DFT results

With r2SCAN+D3(BJ), we obtain for trigonal yttrium gallium selenide YGaSe₃ in P3m1 a ΔHf of -1.4 eV per atom.